{"compound": "Ta₆NbAl", "space_group": "I2₁2₁2₁", "method": "r2SCAN", "volume [Å³/atom]": 18}
{"compound": "BiTh₂N₂", "space_group": "I4/mmm", "method": "PBEsol", "calculated band gap [eV]": 0.0}